Relaxed structures from a DFT study of Al(N(CH3)2)3 adsorbed on Al/Ni-terminated NiAl(110) precovered with 6.1 Cl per nm²

They can include metastable forms and reference structures, such as a clean host or a free molecule. Learned potentials proposed many of the starting structures, and made any amorphous part.

A slab (Al57C6Cl10H18N3Ni56), relaxed in rev-vdW-DF2 with the first 56 atoms held:
150
Lattice="14.112 0 0 -4.704 11.6418 0 0 0 25" pbc="T T F"
Ni 0 0 6
Ni 7.056 0 6
Al 4.704 0.832 6
Al 11.76 0.832 6
Ni 2.352 1.663 6
Ni 9.408 1.663 6
Al 0 2.495 6
Al 7.056 2.495 6
Ni 4.704 3.326 6
Ni 11.76 3.326 6
Al 2.352 4.158 6
Al 9.408 4.158 6
Ni 0 4.989 6
Ni 7.056 4.989 6
Al -2.352 5.821 6
Al 4.704 5.821 6
Ni 2.352 6.652 6
Ni 9.408 6.652 6
Al 0 7.484 6
Al 7.056 7.484 6
Ni -2.352 8.316 6
Ni 4.704 8.316 6
Al 2.352 9.147 6
Al 9.408 9.147 6
Ni 0 9.979 6
Ni 7.056 9.979 6
Al -2.352 10.81 6
Al 4.704 10.81 6
Ni 3.528 0 8.037
Ni 10.584 0 8.037
Al 1.176 0.832 8.037
Al 8.232 0.832 8.037
Ni 5.88 1.663 8.037
Ni 12.936 1.663 8.037
Al 3.528 2.495 8.037
Al 10.584 2.495 8.037
Ni 1.176 3.326 8.037
Ni 8.232 3.326 8.037
Al -1.176 4.158 8.037
Al 5.88 4.158 8.037
Ni 3.528 4.989 8.037
Ni 10.584 4.989 8.037
Al 1.176 5.821 8.037
Al 8.232 5.821 8.037
Ni -1.176 6.652 8.037
Ni 5.88 6.652 8.037
Al 3.528 7.484 8.037
Al 10.584 7.484 8.037
Ni 1.176 8.316 8.037
Ni 8.232 8.316 8.037
Al -1.176 9.147 8.037
Al 5.88 9.147 8.037
Ni -3.528 9.979 8.037
Ni 3.528 9.979 8.037
Al 1.176 10.81 8.037
Al 8.232 10.81 8.037
Al 4.694 0.833 10.037
Al 11.755 0.838 10.042
Al -0.009 2.486 9.999
Al 7.047 2.507 10.011
Al 2.358 4.184 10.05
Al 9.421 4.183 10.025
Al 4.675 5.83 10.039
Al 11.754 5.818 10.034
Al -0.032 7.49 10.041
Al 7.078 7.515 10.006
Al 9.384 9.13 10.037
Al 2.348 9.154 10.01
Al -2.361 10.795 10.007
Ni 9.361 11.611 10.05
Ni 2.348 1.679 10.095
Ni 9.394 1.68 10.136
Ni 4.699 3.333 10.105
Ni 11.766 3.326 10.13
Ni -0.005 4.994 10.128
Ni 7.057 5.019 10.08
Ni 9.438 6.673 10.117
Ni -2.39 8.278 10.088
Ni 4.711 8.332 10.111
Ni -0.001 9.996 10.126
Ni 7.078 10.007 10.121
Al 4.735 10.831 10.05
Ni 2.364 11.636 10.142
Ni 2.333 6.674 10.155
Ni 12.973 1.58 11.949
Ni 5.826 1.765 11.915
Ni 1.166 3.321 11.892
Ni 8.249 3.334 11.873
Ni 5.899 6.691 11.867
Ni 1.207 8.283 11.894
Ni -3.579 9.941 11.91
Ni 3.489 10.029 11.887
Ni -1.223 11.604 11.923
Al 1.169 0.733 12.034
Ni 3.575 4.943 12.041
Ni 10.543 5.101 11.972
Ni -1.308 6.717 11.977
Ni 8.238 8.336 12.03
Ni 6.025 11.6 11.996
Al 10.588 2.467 12.141
Al -1.203 4.183 12.129
Al -1.24 9.174 12.132
Al 8.204 0.858 12.181
Al 3.496 2.517 12.189
Al 5.887 4.212 12.154
Al 1.178 5.822 12.191
Al 8.213 5.906 12.163
Al 3.548 7.489 12.219
Al 5.939 9.132 12.192
Al 1.153 10.825 12.216
Al 10.536 7.54 12.651
Al 8.282 10.772 12.655
Cl -0.122 2.758 13.809
Cl 6.365 0.812 13.972
Cl 9.67 0.79 13.98
Cl 10.949 3.866 13.959
Cl 7.494 4.16 13.974
Cl -0.369 5.997 13.999
Cl 0.561 9.225 13.973
Cl 4.176 9.181 13.968
Cl 3.069 1.177 14.055
Cl 3.053 5.941 14.085
Al 8.52 8.538 14.417
H 6.023 6.787 14.454
H -3.593 11.046 14.637
N 10.349 7.778 14.672
H -2.455 9.467 14.671
N 8.46 10.509 14.673
H 9.441 5.892 15.121
H 6.38 10.393 15.158
H 0.036 0.632 15.341
H -1.745 7.97 15.319
C -2.666 8.572 15.27
C -4.481 11.192 15.261
H 11.846 0.349 15.439
H 11.197 5.994 15.463
C 10.244 6.542 15.488
C 6.253 6.961 15.52
C 7.29 10.901 15.496
N 7.422 7.794 15.664
H 6.388 5.967 15.996
H 5.355 7.425 15.98
H -2.921 8.886 16.297
H -4.272 10.812 16.277
H 10.024 6.796 16.538
H 7.46 10.634 16.552
C 7.721 8.023 17.064
H 8.62 8.651 17.191
H 7.906 7.072 17.609
H 6.886 8.534 17.589

A slab (Al57C6Cl10H18N3Ni56), relaxed in rev-vdW-DF2 with the first 56 atoms held:
150
Lattice="14.112 0 0 -4.704 11.6418 0 0 0 25" pbc="T T F"
Ni 0 0 6
Ni 7.056 0 6
Al 4.704 0.832 6
Al 11.76 0.832 6
Ni 2.352 1.663 6
Ni 9.408 1.663 6
Al 0 2.495 6
Al 7.056 2.495 6
Ni 4.704 3.326 6
Ni 11.76 3.326 6
Al 2.352 4.158 6
Al 9.408 4.158 6
Ni 0 4.989 6
Ni 7.056 4.989 6
Al -2.352 5.821 6
Al 4.704 5.821 6
Ni 2.352 6.652 6
Ni 9.408 6.652 6
Al 0 7.484 6
Al 7.056 7.484 6
Ni -2.352 8.316 6
Ni 4.704 8.316 6
Al 2.352 9.147 6
Al 9.408 9.147 6
Ni 0 9.979 6
Ni 7.056 9.979 6
Al -2.352 10.81 6
Al 4.704 10.81 6
Ni 3.528 0 8.037
Ni 10.584 0 8.037
Al 1.176 0.832 8.037
Al 8.232 0.832 8.037
Ni 5.88 1.663 8.037
Ni 12.936 1.663 8.037
Al 3.528 2.495 8.037
Al 10.584 2.495 8.037
Ni 1.176 3.326 8.037
Ni 8.232 3.326 8.037
Al -1.176 4.158 8.037
Al 5.88 4.158 8.037
Ni 3.528 4.989 8.037
Ni 10.584 4.989 8.037
Al 1.176 5.821 8.037
Al 8.232 5.821 8.037
Ni -1.176 6.652 8.037
Ni 5.88 6.652 8.037
Al 3.528 7.484 8.037
Al 10.584 7.484 8.037
Ni 1.176 8.316 8.037
Ni 8.232 8.316 8.037
Al -1.176 9.147 8.037
Al 5.88 9.147 8.037
Ni -3.528 9.979 8.037
Ni 3.528 9.979 8.037
Al 1.176 10.81 8.037
Al 8.232 10.81 8.037
Al 4.698 0.835 10.027
Al -0.009 2.479 10.002
Al 7.054 2.503 10.007
Al 2.373 4.169 10.047
Al 9.425 4.181 10.031
Al -2.347 5.819 10.041
Al 4.687 5.819 10.04
Al -0.027 7.485 10.045
Al 7.083 7.507 10.006
Al 2.352 9.148 10.015
Al 9.386 9.12 10.03
Al -2.366 10.787 10.006
Al 11.756 0.828 10.053
Ni 2.341 1.666 10.099
Ni 9.398 1.677 10.138
Ni 11.767 3.318 10.119
Ni 0.007 4.99 10.121
Ni 7.06 5.014 10.104
Ni 2.331 6.661 10.103
Ni 9.44 6.661 10.127
Ni -2.388 8.27 10.087
Ni 4.716 8.332 10.088
Ni 0.002 9.999 10.129
Ni 7.091 10.005 10.114
Al 4.737 10.83 10.051
Ni 2.365 11.635 10.143
Ni 9.367 11.607 10.054
Ni 4.719 3.335 10.153
Ni 5.835 1.76 11.901
Ni 1.179 3.31 11.886
Ni 8.25 3.315 11.876
Ni 5.906 6.684 11.87
Ni 1.208 8.28 11.906
Ni -3.593 9.92 11.906
Ni 3.5 10.027 11.893
Ni -1.198 11.585 11.897
Ni 12.98 1.558 11.96
Ni 3.491 5.067 12.042
Ni 10.576 5.09 11.975
Ni -1.259 6.679 11.999
Ni 8.246 8.321 12.03
Ni 6.01 11.586 12.016
Al 1.179 0.716 12.062
Al 10.602 2.453 12.135
Al -1.195 4.162 12.108
Al -1.241 9.153 12.116
Al 8.204 0.854 12.187
Al 3.497 2.519 12.187
Al 5.875 4.216 12.223
Al 1.184 5.823 12.179
Al 8.223 5.898 12.194
Al 3.554 7.497 12.151
Al 5.943 9.126 12.156
Al 1.165 10.841 12.228
Al 10.563 7.519 12.644
Al 8.271 10.754 12.68
Cl -0.116 2.78 13.804
Cl 9.612 0.728 14.007
Cl 6.292 0.863 13.993
Cl 2.934 1.025 13.982
Cl 10.953 3.824 13.964
Cl 7.66 4.217 13.969
Cl 4.041 9.01 13.973
Cl 0.543 9.274 13.964
Cl 4.236 4.21 14.087
Cl -0.21 6.049 14.056
Al 8.531 8.485 14.419
H 6.024 6.748 14.458
H -2.497 9.525 14.614
N 10.38 7.783 14.665
N 8.399 10.454 14.694
H -3.678 11.071 14.744
H 6.308 10.249 15.104
H 9.549 5.877 15.169
C -2.658 8.63 15.229
H -1.712 8.067 15.266
C 9.518 11.177 15.332
H -0.123 0.609 15.41
H 11.32 6.024 15.409
H 11.712 0.21 15.486
C 10.355 6.547 15.489
C 6.272 6.898 15.524
C 7.191 10.767 15.496
N 7.469 7.69 15.666
H 6.383 5.893 15.983
H 5.394 7.381 16.004
H -2.904 8.947 16.258
H 9.702 10.797 16.353
H 10.191 6.799 16.549
H 7.335 10.454 16.542
C 7.796 7.879 17.067
H 8.698 8.502 17.194
H 7.986 6.914 17.583
H 6.971 8.378 17.619

A slab (Al57C6Cl10H18N3Ni56), relaxed in rev-vdW-DF2 with the first 56 atoms held:
150
Lattice="14.112 0 0 -4.704 11.6418 0 0 0 25" pbc="T T F"
Ni 0 0 6
Ni 7.056 0 6
Al 4.704 0.832 6
Al 11.76 0.832 6
Ni 2.352 1.663 6
Ni 9.408 1.663 6
Al 0 2.495 6
Al 7.056 2.495 6
Ni 4.704 3.326 6
Ni 11.76 3.326 6
Al 2.352 4.158 6
Al 9.408 4.158 6
Ni 0 4.989 6
Ni 7.056 4.989 6
Al -2.352 5.821 6
Al 4.704 5.821 6
Ni 2.352 6.652 6
Ni 9.408 6.652 6
Al 0 7.484 6
Al 7.056 7.484 6
Ni -2.352 8.316 6
Ni 4.704 8.316 6
Al 2.352 9.147 6
Al 9.408 9.147 6
Ni 0 9.979 6
Ni 7.056 9.979 6
Al -2.352 10.81 6
Al 4.704 10.81 6
Ni 3.528 0 8.037
Ni 10.584 0 8.037
Al 1.176 0.832 8.037
Al 8.232 0.832 8.037
Ni 5.88 1.663 8.037
Ni 12.936 1.663 8.037
Al 3.528 2.495 8.037
Al 10.584 2.495 8.037
Ni 1.176 3.326 8.037
Ni 8.232 3.326 8.037
Al -1.176 4.158 8.037
Al 5.88 4.158 8.037
Ni 3.528 4.989 8.037
Ni 10.584 4.989 8.037
Al 1.176 5.821 8.037
Al 8.232 5.821 8.037
Ni -1.176 6.652 8.037
Ni 5.88 6.652 8.037
Al 3.528 7.484 8.037
Al 10.584 7.484 8.037
Ni 1.176 8.316 8.037
Ni 8.232 8.316 8.037
Al -1.176 9.147 8.037
Al 5.88 9.147 8.037
Ni -3.528 9.979 8.037
Ni 3.528 9.979 8.037
Al 1.176 10.81 8.037
Al 8.232 10.81 8.037
Al 4.732 0.81 9.986
Al 2.377 4.128 10.045
Al -2.319 5.797 9.995
Al 4.719 5.801 10.026
Al 7.081 7.468 10.034
Al 9.439 9.13 10.047
Al -2.338 10.789 10.025
Al 4.696 10.791 9.999
Ni 2.358 11.608 10.038
Al 11.767 0.797 10.06
Ni 9.408 1.631 10.145
Ni 2.375 1.662 10.085
Al 0.02 2.454 10.057
Al 7.079 2.488 10.064
Ni 4.743 3.31 10.103
Ni 11.794 3.305 10.12
Al 9.41 4.114 10.051
Ni 0.018 4.959 10.145
Ni 7.053 4.963 10.088
Ni 2.366 6.606 10.133
Ni 9.415 6.617 10.091
Al 0.043 7.449 10.083
Ni -2.297 8.309 10.108
Ni 4.721 8.307 10.088
Al 2.337 9.11 10.057
Ni 0.009 9.941 10.059
Ni 7.078 9.97 10.103
Ni 9.395 11.606 10.146
Ni 3.616 0.009 11.869
Ni 5.852 1.596 11.934
Ni 3.558 4.976 11.944
Ni 10.608 5.008 11.869
Ni 5.952 6.55 11.922
Ni -1.237 6.662 11.946
Ni 3.518 9.928 11.916
Ni 5.818 11.533 11.938
Ni 12.926 1.637 12.004
Ni 1.207 3.333 11.987
Ni 8.243 8.344 11.973
Ni -3.494 10.019 11.982
Al 1.235 0.811 12.105
Al 8.117 0.83 12.132
Al 10.632 2.439 12.131
Ni 8.239 3.297 12.071
Al 8.252 5.776 12.148
Al 3.56 7.478 12.122
Al 10.574 7.496 12.067
Ni 1.204 8.32 12.077
Al 5.919 9.079 12.104
Al 3.585 2.434 12.186
Al -1.109 4.065 12.167
Al 5.947 4.059 12.242
Al 1.23 5.765 12.203
Al -1.117 9.132 12.2
Al 1.174 10.786 12.173
Al 8.252 10.753 12.232
Cl -1.851 5.367 13.916
Cl 4.425 11.262 13.871
Cl 1.792 2.162 13.994
Cl 4.409 4.293 14.037
Cl 8.973 7.266 14.016
Cl 5.219 7.654 13.963
Cl 12.935 0.484 14.092
Cl 9.604 2.97 14.083
Cl 1.354 7.017 14.135
Cl -2.419 9.635 14.062
H 6.916 4.852 15.258
H 8.566 4.754 15.919
H 7.174 10.362 15.924
C 7.51 4.871 16.198
H 6.349 8.816 16.247
H -2.006 7.064 16.268
H 5.209 6.255 16.575
H -2.912 8.537 16.684
C 6.965 9.603 16.704
H 7.209 3.977 16.782
N 7.303 6.096 16.94
H 11.189 4.842 16.989
C -2.637 7.538 17.048
Al 8.608 7.314 17.124
H 9.361 10.822 17.108
N 10.296 6.743 17.335
N 8.19 9.052 17.255
C 5.938 6.24 17.411
H 6.356 10.104 17.484
C 10.639 5.402 17.773
H -2 7.661 17.947
C 9.026 10.074 17.856
H 9.737 4.829 18.031
H 5.816 7.171 17.984
H 5.653 5.397 18.071
H 9.917 9.633 18.322
H 8.475 10.628 18.642
H 11.29 5.428 18.669

A slab (Al57C6Cl10H18N3Ni56), relaxed in rev-vdW-DF2 with the first 56 atoms held:
150
Lattice="14.112 0 0 -4.704 11.6418 0 0 0 25" pbc="T T F"
Ni 0 0 6
Ni 7.056 0 6
Al 4.704 0.832 6
Al 11.76 0.832 6
Ni 2.352 1.663 6
Ni 9.408 1.663 6
Al 0 2.495 6
Al 7.056 2.495 6
Ni 4.704 3.326 6
Ni 11.76 3.326 6
Al 2.352 4.158 6
Al 9.408 4.158 6
Ni 0 4.989 6
Ni 7.056 4.989 6
Al -2.352 5.821 6
Al 4.704 5.821 6
Ni 2.352 6.652 6
Ni 9.408 6.652 6
Al 0 7.484 6
Al 7.056 7.484 6
Ni -2.352 8.316 6
Ni 4.704 8.316 6
Al 2.352 9.147 6
Al 9.408 9.147 6
Ni 0 9.979 6
Ni 7.056 9.979 6
Al -2.352 10.81 6
Al 4.704 10.81 6
Ni 3.528 0 8.037
Ni 10.584 0 8.037
Al 1.176 0.832 8.037
Al 8.232 0.832 8.037
Ni 5.88 1.663 8.037
Ni 12.936 1.663 8.037
Al 3.528 2.495 8.037
Al 10.584 2.495 8.037
Ni 1.176 3.326 8.037
Ni 8.232 3.326 8.037
Al -1.176 4.158 8.037
Al 5.88 4.158 8.037
Ni 3.528 4.989 8.037
Ni 10.584 4.989 8.037
Al 1.176 5.821 8.037
Al 8.232 5.821 8.037
Ni -1.176 6.652 8.037
Ni 5.88 6.652 8.037
Al 3.528 7.484 8.037
Al 10.584 7.484 8.037
Ni 1.176 8.316 8.037
Ni 8.232 8.316 8.037
Al -1.176 9.147 8.037
Al 5.88 9.147 8.037
Ni -3.528 9.979 8.037
Ni 3.528 9.979 8.037
Al 1.176 10.81 8.037
Al 8.232 10.81 8.037
Al 4.732 0.81 9.986
Al 2.377 4.129 10.045
Al -2.319 5.797 9.995
Al 4.719 5.801 10.026
Al 7.082 7.468 10.034
Al 9.439 9.13 10.047
Al -2.338 10.789 10.025
Al 4.696 10.791 10
Ni 2.358 11.608 10.038
Al 11.767 0.797 10.06
Ni 9.408 1.632 10.145
Ni 2.375 1.662 10.085
Al 0.02 2.454 10.057
Al 7.079 2.488 10.065
Ni 4.743 3.31 10.103
Ni 11.794 3.305 10.121
Al 9.41 4.114 10.051
Ni 0.018 4.959 10.146
Ni 7.053 4.963 10.089
Ni 2.366 6.606 10.133
Ni 9.414 6.617 10.091
Al 0.043 7.449 10.083
Ni -2.296 8.309 10.108
Ni 4.721 8.307 10.088
Al 2.338 9.11 10.058
Ni 0.009 9.941 10.059
Ni 7.078 9.969 10.103
Ni 9.395 11.606 10.147
Ni 3.616 0.009 11.869
Ni 5.852 1.596 11.934
Ni 3.559 4.976 11.944
Ni 10.608 5.008 11.869
Ni 5.951 6.55 11.922
Ni -1.237 6.661 11.946
Ni 3.518 9.928 11.916
Ni 5.818 11.533 11.938
Ni 12.926 1.637 12.005
Ni 1.207 3.333 11.987
Ni 8.244 8.344 11.973
Ni -3.494 10.018 11.982
Al 1.235 0.811 12.105
Al 8.117 0.83 12.132
Al 10.632 2.439 12.131
Ni 8.239 3.298 12.071
Al 8.252 5.777 12.149
Al 3.56 7.478 12.123
Al 10.574 7.496 12.067
Ni 1.205 8.321 12.077
Al 5.92 9.079 12.105
Al 3.585 2.434 12.185
Al -1.109 4.065 12.168
Al 5.947 4.059 12.242
Al 1.23 5.765 12.204
Al -1.116 9.132 12.199
Al 1.174 10.786 12.173
Al 8.252 10.753 12.233
Cl -1.846 5.369 13.918
Cl 4.425 11.264 13.872
Cl 1.793 2.162 13.994
Cl 4.411 4.294 14.038
Cl 8.97 7.264 14.017
Cl 5.22 7.653 13.964
Cl 12.936 0.482 14.093
Cl 9.603 2.975 14.083
Cl 1.356 7.018 14.135
Cl -2.417 9.639 14.061
H 6.914 4.839 15.285
H 8.57 4.763 15.934
H 7.144 10.366 15.926
C 7.515 4.872 16.22
H -2.022 7.119 16.256
H 6.327 8.817 16.254
H 5.206 6.245 16.592
H -2.939 8.581 16.686
C 6.938 9.608 16.709
H 7.228 3.98 16.814
H 11.201 4.883 16.981
N 7.301 6.101 16.954
C -2.651 7.583 17.043
Al 8.598 7.33 17.132
H 9.327 10.841 17.119
N 10.292 6.775 17.336
N 8.165 9.064 17.263
C 5.937 6.239 17.427
H 6.327 10.109 17.487
C 10.651 5.437 17.77
H -2.009 7.708 17.938
C 8.993 10.092 17.866
H 9.757 4.855 18.035
H 5.81 7.172 17.995
H 5.658 5.398 18.092
H 9.886 9.656 18.334
H 11.309 5.47 18.661
H 8.437 10.643 18.65

A slab (Al57C6Cl10H18N3Ni56), relaxed in rev-vdW-DF2 with the first 56 atoms held:
150
Lattice="14.112 0 0 -4.704 11.6418 0 0 0 30" pbc="T T F"
Ni 0 0 6
Ni 7.056 0 6
Al 4.704 0.832 6
Al 11.76 0.832 6
Ni 2.352 1.663 6
Ni 9.408 1.663 6
Al 0 2.495 6
Al 7.056 2.495 6
Ni 4.704 3.326 6
Ni 11.76 3.326 6
Al 2.352 4.158 6
Al 9.408 4.158 6
Ni 0 4.989 6
Ni 7.056 4.989 6
Al -2.352 5.821 6
Al 4.704 5.821 6
Ni 2.352 6.652 6
Ni 9.408 6.652 6
Al 0 7.484 6
Al 7.056 7.484 6
Ni -2.352 8.316 6
Ni 4.704 8.316 6
Al 2.352 9.147 6
Al 9.408 9.147 6
Ni 0 9.979 6
Ni 7.056 9.979 6
Al -2.352 10.81 6
Al 4.704 10.81 6
Ni 3.528 0 8.037
Ni 10.584 0 8.037
Al 1.176 0.832 8.037
Al 8.232 0.832 8.037
Ni 5.88 1.663 8.037
Ni 12.936 1.663 8.037
Al 3.528 2.495 8.037
Al 10.584 2.495 8.037
Ni 1.176 3.326 8.037
Ni 8.232 3.326 8.037
Al -1.176 4.158 8.037
Al 5.88 4.158 8.037
Ni 3.528 4.989 8.037
Ni 10.584 4.989 8.037
Al 1.176 5.821 8.037
Al 8.232 5.821 8.037
Ni -1.176 6.652 8.037
Ni 5.88 6.652 8.037
Al 3.528 7.484 8.037
Al 10.584 7.484 8.037
Ni 1.176 8.316 8.037
Ni 8.232 8.316 8.037
Al -1.176 9.147 8.037
Al 5.88 9.147 8.037
Ni -3.528 9.979 8.037
Ni 3.528 9.979 8.037
Al 1.176 10.81 8.037
Al 8.232 10.81 8.037
Al 11.757 0.808 10.041
Al 0.02 2.477 10.024
Al 2.365 4.15 10.035
Al 9.426 4.119 10.018
Al 0.02 7.466 10.036
Al 7.084 7.455 10.047
Al 2.37 9.127 9.99
Al 9.456 9.143 9.996
Ni 0.034 9.971 10.024
Al 4.715 10.79 10.028
Ni 0.045 0 10.097
Al 4.652 0.805 10.126
Ni 2.384 1.666 10.099
Al 6.998 2.446 10.055
Ni 4.648 3.27 10.064
Ni 11.765 3.298 10.142
Ni 0.03 4.978 10.119
Ni 7.061 4.979 10.064
Al -2.313 5.786 10.069
Al 4.72 5.776 10.054
Ni 2.403 6.65 10.132
Ni 9.447 6.633 10.121
Ni -2.331 8.29 10.074
Ni 4.716 8.276 10.128
Ni 7.064 9.942 10.095
Al -2.288 10.826 10.092
Ni 2.357 11.634 10.08
Ni 9.37 1.632 10.177
Ni 12.92 1.703 11.947
Ni 1.194 3.315 11.915
Ni 8.176 3.302 11.878
Ni 1.199 8.323 11.917
Ni 8.308 8.387 11.891
Ni -3.466 9.971 11.928
Ni 3.453 10.045 11.881
Ni 3.595 4.812 12.003
Ni 10.515 4.996 11.965
Ni 5.873 6.64 11.988
Ni -1.116 6.692 12.024
Ni 5.84 11.619 11.956
Al 1.249 0.806 12.121
Ni 5.748 1.588 12.091
Al 5.875 4.055 12.051
Al 1.215 5.822 12.14
Al 8.226 5.782 12.119
Al 10.671 7.412 12.128
Al -1.123 9.138 12.061
Al 5.921 9.086 12.126
Al 1.14 10.843 12.079
Al 8.243 10.83 12.065
Al 10.594 2.434 12.193
Al -1.139 4.142 12.15
Al 3.594 7.404 12.17
Al 8.14 0.854 12.338
Ni -1.186 11.63 12.491
Al 3.637 2.524 13.074
Cl 2.854 8.921 13.822
Cl 13.425 0.52 13.934
Cl 9.706 8.55 13.9
Cl 10.365 3.853 13.999
Cl 2.783 5.763 14.008
Cl 7.068 6.271 14.046
Cl 6.019 10.273 14.037
Cl 1.471 2.886 14.106
Cl -0.801 5.501 14.059
Cl 8.456 1.123 14.506
H 6.387 3.224 14.473
H 0.135 9.382 14.461
H -1.615 9.027 14.582
N -1.134 11.111 14.59
Al 5.065 0.657 14.834
H 5.142 4.497 14.753
C -0.808 9.71 14.92
N 4.436 2.492 15.021
H 1.928 0.728 15.12
C 5.52 3.516 15.083
H -3.139 10.637 15.096
C -2.37 11.384 15.35
H -0.726 9.583 16.015
H 1.491 9.707 15.978
H 5.882 3.645 16.114
C 3.577 2.757 16.214
H 3.176 3.781 16.171
N 5.965 0.151 16.345
H 2.741 2.059 16.278
H -2.172 11.312 16.438
H 2.981 10.545 16.451
C 1.884 10.504 16.611
H 6.144 2.116 17.146
H 4.175 2.658 17.134
H 7.654 1.183 17.151
C 6.554 1.11 17.269
H 1.718 10.211 17.667
H 6.357 0.796 18.312

A slab (Al56Cl10Ni56), relaxed in rev-vdW-DF2 with the first 56 atoms held:
122
Lattice="14.112 0 0 -4.704 11.6418 0 0 0 25" pbc="T T F"
Ni 0 0 6
Ni 7.056 0 6
Al 4.704 0.832 6
Al 11.76 0.832 6
Ni 2.352 1.663 6
Ni 9.408 1.663 6
Al 0 2.495 6
Al 7.056 2.495 6
Ni 4.704 3.326 6
Ni 11.76 3.326 6
Al 2.352 4.158 6
Al 9.408 4.158 6
Ni 0 4.989 6
Ni 7.056 4.989 6
Al -2.352 5.821 6
Al 4.704 5.821 6
Ni 2.352 6.652 6
Ni 9.408 6.652 6
Al 0 7.484 6
Al 7.056 7.484 6
Ni -2.352 8.316 6
Ni 4.704 8.316 6
Al 2.352 9.147 6
Al 9.408 9.147 6
Ni 0 9.979 6
Ni 7.056 9.979 6
Al -2.352 10.81 6
Al 4.704 10.81 6
Ni 3.528 0 8.037
Ni 10.584 0 8.037
Al 1.176 0.832 8.037
Al 8.232 0.832 8.037
Ni 5.88 1.663 8.037
Ni 12.936 1.663 8.037
Al 3.528 2.495 8.037
Al 10.584 2.495 8.037
Ni 1.176 3.326 8.037
Ni 8.232 3.326 8.037
Al -1.176 4.158 8.037
Al 5.88 4.158 8.037
Ni 3.528 4.989 8.037
Ni 10.584 4.989 8.037
Al 1.176 5.821 8.037
Al 8.232 5.821 8.037
Ni -1.176 6.652 8.037
Ni 5.88 6.652 8.037
Al 3.528 7.484 8.037
Al 10.584 7.484 8.037
Ni 1.176 8.316 8.037
Ni 8.232 8.316 8.037
Al -1.176 9.147 8.037
Al 5.88 9.147 8.037
Ni -3.528 9.979 8.037
Ni 3.528 9.979 8.037
Al 1.176 10.81 8.037
Al 8.232 10.81 8.037
Al 4.695 0.824 10.046
Al 11.754 0.83 10.028
Al 0.003 2.485 9.992
Al 7.061 2.5 10.02
Al 9.422 4.174 10.029
Al -2.346 5.816 10.04
Al 4.681 5.815 10.043
Al -0.009 7.485 10.042
Al 7.087 7.505 10.006
Al 9.405 9.136 10.03
Al 2.354 9.153 10.021
Al -2.354 10.791 10.037
Al 4.722 10.819 10.045
Ni 2.342 1.659 10.132
Ni 4.695 3.312 10.114
Ni 11.749 3.307 10.122
Al 2.358 4.161 10.071
Ni 0.005 4.982 10.107
Ni 7.066 5.003 10.08
Ni 9.43 6.645 10.071
Ni 2.349 6.661 10.15
Ni -2.355 8.295 10.072
Ni 4.718 8.316 10.111
Ni -0.009 9.988 10.139
Ni 7.04 9.987 10.07
Ni 2.378 11.634 10.145
Ni 9.399 11.638 10.051
Ni 9.405 1.682 10.153
Ni 5.867 1.732 11.91
Ni 12.93 1.679 11.896
Ni 1.122 3.304 11.933
Ni 8.286 3.325 11.901
Ni 5.934 6.691 11.856
Ni 1.227 8.283 11.911
Ni 3.525 9.997 11.917
Ni 10.527 5.093 11.971
Ni -1.238 6.717 11.973
Ni 8.236 8.306 11.983
Ni -3.559 9.948 11.963
Ni -1.214 11.619 11.966
Ni 5.996 11.582 11.967
Al 1.159 0.716 12.14
Al -1.218 4.196 12.101
Al 5.905 4.186 12.141
Ni 3.576 4.93 12.051
Al 8.272 0.832 12.209
Al 3.51 2.519 12.217
Al 10.592 2.497 12.222
Al 1.192 5.778 12.157
Al 8.213 5.886 12.198
Al 3.552 7.485 12.218
Al 10.552 7.534 12.214
Al 5.944 9.106 12.242
Al -1.231 9.176 12.197
Al 8.268 10.743 12.155
Al 1.179 10.808 12.191
Cl 0.206 2.04 13.852
Cl 6.661 0.801 13.964
Cl 10.055 0.907 14.011
Cl 11.251 4.062 13.98
Cl 7.491 4.233 13.992
Cl -0.19 5.964 14.001
Cl 0.507 9.265 13.987
Cl 4.359 9.328 14.024
Cl 3.409 1.161 14.079
Cl 3.412 6.061 14.088
